DFT results

Q: What does HSE03 give for the InGa₃N₂As₂ (010) surface in Cm (7.2 Å thick)?
A: The IP is 5.1 eV.

Q: What does DFT-PBEsol give for a (101̄0)-oriented slab of scandium indium nitride (Sc₂InN) (thickness t ≈ 14 Å (ordered-cell indices), Al substitution at the outermost In sites)?
A: The mean distance to the closest neighbouring atom is 2.382 Å, the z_max − z_min of the atomic positions is 12.73 Å and the nearest-neighbor distance between a substituted site and the rest of the film is 2.955 Å.

Task: estimate the MS-B86bl result for the (010) surface of calcium platinum phosphide (Ca₂PtP) in Amm2 (8.6 Å thick).
Answer: DOS near EF (about ±0.2 eV) 0.475 states/eV per atom

Q: What does DFT-r2SCAN give for the Ba₂TiS₃Se (010) surface in Immm (12.2 Å thick)?
A: The IP is 4.5 eV.

Q: What does r2SCAN+rVV10 give for the La-Rh-Co compound La₈Rh₃Co in R3̄m (remark: doubtful: it relaxed to a cell whose proportions differ from the given one's by over 8%)?
A: The DOS near EF (about ±0.4 eV) is 0.927 states/eV per atom.

Q: What does DFT (LDA) give for the V_Al⁰ defect in potassium sodium aluminum silicide (KNaAl₂Si₂) in P4mm (48-atom cell, μi = μi(pure element)) (remark: doubtful: it includes the strain energy of another functional's geometry)?
A: The defect formation energy is 1.7 eV.

Q: What does DFT-r2SCAN give for Be₂₆AsTe₂₇ in F4̄3m?
A: The lattice constant a is 17.08 Å.

Task: estimate the DFT-PBEsol result for the Oᵢ⁰ defect in strontium lutetium tungsten oxide (Sr₂LuWO₆) in C2/m (30-atom cell, μi = μi(pure element)).
Answer: defect formation energy -2.9 eV

Q: What does MS0 give for yttrium nickel palladium arsenide (Y₂NiPdAs₂) in Pmc2₁ (remark: doubtful)?
A: The average volume per atom is 19 Å^3/atom.

Task: estimate the BEEF-vdW result for the V_Bi⁰ defect in Ti-In-Bi compound Ti₆InBi in Pm3̄ (32-atom cell, μi = μi(pure element)) (remark: doubtful: it includes the strain energy of another functional's geometry).
Answer: defect formation energy 3.2 eV

Q: What does rVV10 give for ZrSSe in Pmn2₁?
A: The directionally averaged hole effective mass (harmonic mean) is 0.423 m0.

Q: What does SG4 give for CrN in I4/m?
A: The DOS near EF (about ±0.4 eV) is 0.718 states/eV per atom.

Task: estimate the BEEF-vdW result for ordered Ta₁.₅Nb₂.₅W₃ in Amm2 (remark: doubtful: it includes the strain energy of another functional's geometry).
Answer: ΔE_mix vs. I4/mmm Ta₄W₃ and I4/mmm Nb₄W₃ 0.708 meV/atom

Task: estimate the DFT-r2SCAN result for the Sb_As defect in magnesium platinum arsenide (MgPt₅As) in P4/mmm (substituted fraction x = 1/4).
Answer: substitutional energy 0.3 eV

Q: What does TM give for the Tl_Te⁰ defect in Tl₅Te₂Br in I4/mcm (32-atom simulation cell)?
A: The calculated largest energy gap near the Fermi level is 0.355 eV and the calculated electronic gap between occupied and empty levels is 0.000 eV.

Task: estimate the OFR2 result for the Al_Si defect in cobalt hafnium silicide (Co₂HfSi₂) in I4/mmm (substituted fraction x = 1/10) (remark: doubtful: it includes the strain energy of another functional's geometry).
Answer: substitutional energy 1.1 eV